Calculated properties

Crystal, Symmetry, Case, Functional, Calculated band gap [eV]
CSe2, "P42/mnm, tetragonal", "P = 3 GPa, initial space group P42/mnm", DD-RSH-CAM, 2.60
ordered Al0.5Ga0.5S, "Cm, monoclinic", -, PBEsol0, 3.05
Mg3Zn3Se5Te, "P3m1, trigonal", -, WC, 0.71
W2NbAl5 intermetallic, "I4/mmm, tetragonal", -, HSEsol, 0.00